Computed values

1. full-Heusler HfNi2Sn in Fm-3m, No. 225: MS0 DOS near E_F (about ±0.4 eV) 0.488 states/eV per atom
2. La5Si2Te in Fmmm, No. 69, point defect V_La^{0} (site 2 of 3), 32-atom cell: HSE06 DOS near E_F (about ±0.4 eV) 0.818 states/eV per atom